Simulation summary

Q: What does ωB97X-D3(BJ) give for gaseous SiCl(OEt) (name: chloro(ethoxo)silicon)?
A: The Hirshfeld charge on Si is 0.30 e, the Hirshfeld charge on Cl is -0.17 e and the sum of Hirshfeld atomic charges over the ethoxo ligand is -0.13 e.

Task: estimate the ωB97X-D3(BJ) result for gaseous SiCpMe2⁻ (singlet, anion of: (cyclopentadienyl)dimethylsilicon).
Answer: Hirshfeld charge on Si -0.08 e, net Hirshfeld charge on the C₅H₅ ligand -0.45 e, lowest Hirshfeld charge on a single methyl ligand -0.24 e and maximum Hirshfeld charge on a single methyl ligand -0.23 e

Task: estimate the ωB97X-D3(BJ) result for gaseous SiCl3(NH2) (name: aminotrichlorosilane).
Answer: Hirshfeld charge on Si 0.38 e, lowest Cl Hirshfeld atomic charge -0.12 e, most positive Hirshfeld charge on a single Cl atom -0.10 e and amido ligand charge (Hirshfeld) -0.05 e

Q: What does ωB97X-D3(BJ) give for gaseous SiH3(tBu)⁺ (doublet, cation of: (tert-butyl)silane)?
A: The Hirshfeld charge on Si is 0.50 e, the Hirshfeld charge q per single-atom H ligand on the central Si is -0.02 e, the Hirshfeld charge of the tBu ligand is 0.57 e, the Si Hirshfeld spin population is 0.24, the Hirshfeld ρs per terminal H at the central Si is 0.02 and the Hirshfeld spin population on the tert-butyl ligand is 0.70.

Q: What does ωB97X-D3(BJ) give for gaseous Si(GeH3)(OMe)3⁻ (doublet, anion of: (germyl)trimethoxysilane) (remark: the ion is at best metastable)?
A: The Hirshfeld charge on Si is 0.26 e, the Hirshfeld charge on the germyl ligand is -0.45 e, the lowest Hirshfeld charge on a single methoxo ligand is -0.30 e, the most positive Hirshfeld (stockholder) charge on a coordinated methoxy group is -0.25 e, the Si Hirshfeld spin population is 0.39 and the Hirshfeld spin population on the germyl ligand is 0.42.

Task: estimate the ωB97X-D3(BJ) result for gaseous SiCl2(OMe2)⁻ (doublet, in loosely held pieces, anion of: dichloro(dimethyl ether)silicon).
Answer: Hirshfeld charge on Si -0.24 e, Hirshfeld net atomic charge on each chlorine -0.32 e, Si Hirshfeld spin population 0.80 and Hirshfeld ρs per Cl atom 0.08

Task: estimate the ωB97X-D3(BJ) result for gaseous SiBr(OMe)3 (name: bromotrimethoxysilane).
Answer: Hirshfeld charge on Si 0.50 e, Hirshfeld charge on Br -0.14 e and charge on each OCH3 ligand (Hirshfeld) -0.12 e

Task: estimate the ωB97X-D3(BJ) result for gaseous SiI(NMe2) (name: (dimethylamido)iodosilicon).
Answer: Hirshfeld charge on Si 0.19 e, Hirshfeld charge on I -0.14 e and net Hirshfeld charge on the dimethylamide ligand -0.04 e

Q: What does ωB97X-D3(BJ) give for gaseous SiH2MeCl⁻ (doublet, anion of: chloro(methyl)silane) (remark: the ion is at best metastable)?
A: The Hirshfeld charge on Si is 0.02 e, the minimum Hirshfeld atomic charge among terminal H atoms on the central Si is -0.16 e, the highest Hirshfeld atomic charge of a terminal hydrogen bound to the central silicon is -0.12 e, the Hirshfeld charge of the methyl ligand is -0.22 e, the Hirshfeld charge on Cl is -0.52 e and the Si Hirshfeld spin population is 0.65.

Task: estimate the ωB97X-D3(BJ) result for gaseous SiF3Br (name: bromotrifluorosilane).
Answer: Hirshfeld charge on Si 0.56 e, Hirshfeld net atomic charge on each fluorine -0.18 e and Hirshfeld charge on Br -0.04 e

Q: What does ωB97X-D3(BJ) give for gaseous SiH(NCO)⁺ (doublet, cation of: hydrido(isocyanato)silicon)?
A: The Hirshfeld charge on Si is 0.83 e, the Hirshfeld charge on H is 0.05 e, the Hirshfeld charge on the isocyanato ligand is 0.12 e, the Si Hirshfeld spin population is 0.71, the H Hirshfeld spin population is 0.15 and the Hirshfeld spin population on the isocyanato ligand is 0.14.

Task: estimate the ωB97X-D3(BJ) result for gaseous SiCpMe2⁺ (singlet, cation of: (cyclopentadienyl)dimethylsilicon).
Answer: Hirshfeld charge on Si 0.54 e, net Hirshfeld charge on the C₅H₅ ligand 0.38 e and net Hirshfeld charge of each methyl (CH3) ligand 0.04 e

Q: What does ωB97X-D3(BJ) give for gaseous SiFClI2⁺ (doublet, cation of: chlorofluorodiiodosilane)?
A: The Hirshfeld charge on Si is 0.42 e, the Hirshfeld charge on F is -0.13 e, the Hirshfeld charge on Cl is 0.04 e, the Hirshfeld net atomic charge on each iodine is 0.34 e, the Si Hirshfeld spin population is 0.01 and the F Hirshfeld spin population is 0.00.

Task: estimate the ωB97X-D3(BJ) result for gaseous Si(CH2Ph)Cl3⁻ (doublet, anion of: (benzyl)trichlorosilane).
Answer: Hirshfeld charge on Si 0.18 e, Hirshfeld charge on the benzyl ligand -0.30 e, lowest Cl Hirshfeld atomic charge -0.33 e, most positive Hirshfeld charge on a single Cl atom -0.24 e, Si Hirshfeld spin population 0.55 and Hirshfeld spin population on the benzyl ligand 0.05

Task: estimate the ωB97X-D3(BJ) result for gaseous SiMe2⁻ (doublet, anion of: dimethylsilicon).
Answer: Hirshfeld charge on Si -0.40 e, net Hirshfeld charge of each methyl (CH3) ligand -0.30 e, Si Hirshfeld spin population 0.81 and Hirshfeld fragment spin population per methyl ligand 0.09

Task: estimate the ωB97X-D3(BJ) result for gaseous SiHCl3⁻ (doublet, anion of: trichlorosilane (TCS)).
Answer: Hirshfeld charge on Si 0.10 e, Hirshfeld charge on H -0.11 e, lowest Cl Hirshfeld atomic charge -0.37 e, most positive Hirshfeld charge on a single Cl atom -0.25 e, Si Hirshfeld spin population 0.57 and H Hirshfeld spin population 0.03